Within DFT-HSE06, Cd5BeS3Te3 (Cm) is found to have a theoretical minimum direct energy gap of 1.663 eV.
Within MACE-MPA-0 (machine-learned potential), rhombohedral Ge5Si8C (R3m, rhombohedral) (-2% equibiaxial strain in (0001)) is found to have an average volume per atom of 19.5 Å³ per atom.
monoclinic AsOF (Cc, monoclinic) (pressure: 8 GPa) was studied in HSE06+D3, where its theoretical minimum direct energy gap equals 5.349 eV.
monoclinic C6F4I2 (P21/c, monoclinic) was studied in r²SCAN+rVV10+SOC, where its hole effective mass (harmonic mean over directions) equals 1.826 m_e.
Within MACE-MPA-0 (machine-learned potential), tetragonal CrNi5P (P4/mmm, tetragonal) (remark: without LO-TO splitting) is found to have a highest-frequency Γ mode without LO–TO splitting of 372 1/cm.
Within GW (G0W0 from r²SCAN), gamma-InSe (under biaxial strain of +2.4% in the (10-10) plane, other dimensions fixed) is found to have a theoretical minimum direct energy gap of 1.384 eV. As measured, unstrained InSe (rhombohedral, R3m) has a smallest direct gap of 1.35 eV.
Within optPBE-vdW, Ta2CoNiSi4 (Pm) (remark: doubtful: it includes the strain energy of another functional's geometry) is found to have a heat of formation of -0.27 eV per atom.
Within DFT-PBEsol, CoNi (Pm-3m) is found to have a net magnetic moment μ of 1.16 μB/atom. Experiment gives Co0.5Ni0.5 (alloy, Fm-3m) a saturation moment per atom of 1.14 μB.